DFT results

| formula | space group | method | remark | energy of mixing from SiO2 and TiO2 in the P63/mmc structure [meV/atom] |
|---|---|---|---|---|
| Ti3SiO8 | No. 156 | DFT-HSE06 | doubtful: the cell and its end members may not have kept one structure | 12.45 |